Simulation summary

formula; space group; case; functional; remark; result
PtAu4; #87; point defect V(Au)^{0}, 30-atom host supercell; DFT (PBEsol); -; density of states within about 0.4 eV of the Fermi level 0.387 states/eV per atom
Na4Al2Sc2Te5Se3; Cm; -; PET-OMat-S (machine-learned potential); -; "shear modulus (Hill average) 19.28 GPa; Young's modulus (Hill average) 48.63 GPa; highest zone-centre vibration of the computed cell 298.6 cm⁻¹; energy of mixing from Na2AlScTe4 and Na2AlScSe4 in the P2/m structure 17.48 meV/atom; Poisson's ratio (Hill average) 0.261; longitudinal speed of sound in a polycrystal 3.710 km/s"
(0001) SrCa8Bi6 surface; #148; 14.5 Å thin film; hybrid DFT (HSE06); -; theoretical band gap 1.32 eV
Pt5NiAs; #47; point defect P(As), substituted fraction x = 1/4; hybrid DFT (HSE06); doubtful: it includes the strain energy of another functional's geometry; substitution energy -1.73 eV
KLiS; P63/mmc; (11-20) surface, 10.4 Å film; hybrid DFT (HSE06); -; ionization potential 4.88 eV
Ti3WRu2; -; (110) film, about 9 Å thick, with Pt for the outermost Ru; rev-vdW-DF2; -; theoretical band gap 0.00 eV
(11-20) VMo2CrN4 surface; #187; 5.5 Å thin film; DFT (r2SCAN); -; density of states within about 0.2 eV of the Fermi level 0.593 states/eV per atom
Mn2GeI6; #162; nanosheet, N = 2 layers; HSEsol; not the ground state; largest spin moment on one atom 4.534 μB
Ta2PdS6; #12; point defect Ir(Ta), substituted fraction x = 1/6; DFT-LDA; doubtful: it includes the strain energy of another functional's geometry; substitution energy 3.74 eV
Pt3NiO8; #166; -; rVV10; -; bulk modulus 82 GPa
(10-10) MgCd2Se3 surface; #164; 3.4 Å thin film; DFT (PBEsol); -; surface energy 0.46 J/m²
Ba2SrS3; P-3m1; (10-10) surface, 7.6 Å film; PET-MAD-S 1.6 (machine-learned potential); -; surface energy 0.95 J/m²
(100) BaNi2Ga2 surface; #139; 10.4 Å thin film; hybrid DFT (HSE06); -; density of states within about 0.2 eV of the Fermi level 0.491 states/eV per atom
Cu5Al2Si; I4/mmm; (100) surface, 9.4 Å film; optB86b-vdW; doubtful; density of states within about 0.2 eV of the Fermi level 0.375 states/eV per atom
(11-20) MgHgBeS3 surface; #156; 3.9 Å thin film; HSE06@PBE; -; electron affinity 3.12 eV
BaSiTe3; #2; -; DFT (PBEsol); -; theoretical band gap 0.87 eV